Calculated properties

An O atom (bonded to 1 In, 1 Ga and 1 Zn; 3.54 Å from the defect) at an O vacancy (charge 0; the missing O was bonded to 2 Ga and 1 Zn; nearest metals Ga at 1.4 Å, Ga at 1.5 Å, Zn at 2.8 Å, In at 2.9 Å and In at 3.4 Å) in InGaZnO4 in the amorphous phase was studied in r2SCAN meta-GGA (remark: such values missed their lab check; a learned potential made the glass; includes a lasting rearrangement of the glass), where its quadrupole coupling C_Q of ¹⁷O equals 6.02 MHz and its field-gradient asymmetry η equals 0.05.
An O atom (bonded to 1 In, 1 Ga and 1 Zn; 2.87 Å from the defect) at an O vacancy (charge 0; the missing O was bonded to 2 Ga and 1 Zn; nearest metals Ga at 1.6 Å, Ga at 1.6 Å, Zn at 2.4 Å, Zn at 3.2 Å and Zn at 3.6 Å) in a-InGaZnO (In:Ga:Zn = 1:1:2) was studied in HSE06 on r²SCAN geometries (remark: such values missed their lab check; a learned potential made the glass), where its quadrupole coupling C_Q of ¹⁷O equals -3.28 MHz.
Within r2SCAN meta-GGA, an O atom (bonded to 1 In and 2 Ga; 2.79 Å from the defect) at interstitial H (charge +1; as a hydroxyl; nearest metals In at 2.3 Å, Ga at 2.6 Å, In at 2.6 Å, In at 2.7 Å and Ga at 2.9 Å) in a-InGaZnO (In:Ga:Zn = 2:2:1) (remark: such values missed their lab check; a learned potential made the glass) is found to have a quadrupole coupling C_Q of ¹⁷O of 5.20 MHz and a field-gradient asymmetry η of 0.69.
Within LAK on r²SCAN geometries, an O atom (bonded to 2 In and 1 Ga; 2.04 Å from the defect) at interstitial H (charge -1; as a hydroxyl; nearest metals Ga at 2.4 Å, In at 2.5 Å, In at 2.6 Å, Zn at 2.7 Å and In at 3.0 Å) in a-InGaZnO (In:Ga:Zn = 2:1:1) (remark: such values missed their lab check; a learned potential made the glass; it may ionize in a larger cell; metals trap two of the electrons, and in HSE06 such forms are almost never as stable as charge +1) is found to have a quadrupole coupling C_Q of ¹⁷O of 4.59 MHz.
An O atom (bonded to 3 Ga; 2.59 Å from the defect) at an O vacancy (charge 0; the missing O was bonded to 3 Ga; nearest metals Ga at 1.6 Å, Ga at 1.6 Å, Ga at 2.4 Å, Ga at 3.2 Å and Zn at 3.4 Å) in a-InGaZnO (In:Ga:Zn = 1:2:1) was studied in r2SCAN meta-GGA (remark: such values missed their lab check; a learned potential made the glass), where its quadrupole coupling C_Q of ¹⁷O equals 4.95 MHz and its field-gradient asymmetry η equals 0.29.
Within LAK on r²SCAN geometries, an O atom (bonded to 3 In; 3.67 Å from the defect) at interstitial H (charge -1; as a hydroxyl; nearest metals Ga at 2.4 Å, Ga at 2.5 Å, In at 2.7 Å, In at 2.7 Å and Ga at 2.7 Å) in amorphous indium-gallium oxide (1:1 In:Ga) (remark: such values missed their lab check; a learned potential made the glass; metals trap two of the electrons, and in HSE06 such forms are almost never as stable as charge +1; includes a lasting rearrangement of the glass) is found to have a quadrupole coupling C_Q of ¹⁷O of 4.72 MHz.
Within HSE06 on r²SCAN geometries, an O atom (neighbours Ga at 1.86 Å (which has 3 O), In at 2.09 Å (5 O), In at 2.43 Å (6 O); 2.89 Å from the defect) at interstitial H (charge -1; as H on metal; nearest metals Ga at 1.5 Å, Ga at 3.0 Å, In at 3.0 Å, Ga at 3.1 Å and Ga at 3.2 Å) in amorphous indium-gallium oxide (3:1 In:Ga) (remark: such values missed their lab check; a learned potential made the glass; usually not the lowest form at this charge) is found to have a quadrupole coupling C_Q of ¹⁷O of 6.09 MHz and a field-gradient asymmetry η of 0.70.
An O atom (bonded to 1 In and 2 Ga; 3.50 Å from the defect) at interstitial H (charge -1; as a hydroxyl; nearest metals Ga at 2.3 Å, Ga at 2.4 Å, Ga at 2.5 Å, In at 2.5 Å and In at 2.8 Å) in a-InGaZnO (In:Ga:Zn = 2:3:1) was studied in r2SCAN meta-GGA (remark: such values missed their lab check; a learned potential made the glass; it may ionize in a larger cell; metals trap two of the electrons, and in HSE06 such forms are almost never as stable as charge +1; the sign means little, as η is near 1), where its quadrupole coupling C_Q of ¹⁷O equals 5.22 MHz and its field-gradient asymmetry η equals 0.95.